Computed values

compound  space group  case  method  remark  result  measured
orthorhombic CuCo$_5$  Cmmm, orthorhombic  +2.25% isotropic strain within the (100) plane  MACE-MPA-0 (machine-learned potential)  -  strain-induced change in total energy 7.355 meV atom⁻¹; ⟨σ$_∥$⟩ (tension positive) 4.383 GPa  -
trigonal Ta$_2$WSiC$_4$  P3m1, trigonal  -  r²SCAN  -  a-axis lattice constant 3.254 Å; c lattice constant 11.24 Å; crystal density 10.02 g/cc; mean nearest-neighbour (NN) spacing 1.979 Å; smallest first-neighbour distance of silicon 1.905 Å; longest center-to-vertex distance in the Si coordination polyhedron 1.961 Å  -
tetragonal ordered Ge$_{0.5}$Sn$_{0.5}$ZrC  I$\bar{4}$m2, tetragonal  -  r²SCAN  -  average volume per atom 19.4 Å³/atom  -
rhombohedral Ti$_2$GaN  R$\bar{3}$m, rhombohedral  -  GGA-PBEsol  -  lowest optical phonon frequency at Γ (imaginary shown as negative) 133.1 1/cm  -
rhombohedral Mg$_4$PdCu$_2$  R$\bar{3}$m, rhombohedral  -  PET-OMat-S (machine-learned potential)  -  lowest optical phonon frequency at Γ (imaginary shown as negative) 93.02 1/cm  -
Sc2PdPt  P4/mmm  -  PET-OMat-S (machine-learned potential)  without LO-TO splitting  highest phonon wavenumber at q = 0 (without LO–TO splitting) 271 1/cm  -
tetragonal Zr$_5$Al$_3$  I4/mcm, tetragonal  -0.75% uniaxial deformation along [001]  r²SCAN  -  a-axis lattice constant 11.08 Å; c lattice constant 5.349 Å; crystal density 5.432 g/cc; mean nearest-neighbour (NN) spacing 2.839 Å; smallest first-neighbour distance of aluminum 2.675 Å; longest center-to-vertex distance in the Al coordination polyhedron 3.122 Å  unstrained Zr5Al3 (W5Si3 type, I4/mcm): a = 11.049, c = 5.396 Å; unstrained Zr5Al3 (phase not stated): density = 5.392 g/cm³ (X-ray density)
orthorhombic MnPd$_3$Ni$_4$  Immm, orthorhombic  -  MACE-MPA-0 (machine-learned potential)  -  Hill shear modulus 71.15 GPa; isotropic Young's modulus in the Voigt–Reuss–Hill (VRH) scheme 186.8 GPa; Poisson's ratio (Hill) 0.312; longitudinal sound speed in the polycrystalline material 5.197 km/s; S-wave velocity of the polycrystalline material 2.714 km/s; elastic Debye temperature θ$_D$ 383.6 K  -